Computed values

r2SCAN meta-GGA predicts that Mn3TiN4 (I4/mmm) has an energy of formation of -0.92 eV per atom.
r2SCAN meta-GGA predicts that Ti2MnCu2Cd2 (I4/mmm) has an energy of formation of -0.10 eV per atom.